Calculated properties

| Compound | Symmetry | System | Functional | Remark | Result |
|---|---|---|---|---|---|
| Ba2Sr2Se3Te | Pmmm | +2% biaxial strain in the (001) plane, other dimensions held | DFT-PBEsol | doubtful | CBM effective mass 0.37 m₀ |
| V2Cu | P-3m1 | - | DFT-PBEsol | - | volume per atom 12.6 Å³/atom |
| ZrNbGaC | P3m1 | - | DFT-HSE06 | - | ΔHf -0.79 eV atom⁻¹ |
| PbGe4O9 | C2 | +1.2% uniaxial strain along [100] | DFT-r2SCAN | doubtful | CBM effective mass 2.17 m₀ |